{"formula": "LaAg2In2", "sg": "I4/mmm, #139", "xc": "r²SCAN", "average volume per atom [Å³/atom]": 24.7}
{"formula": "BaGa2SnSe6", "sg": "C2/c, #15", "xc": "r²SCAN+rVV10", "average volume per atom [Å³/atom]": 28.6}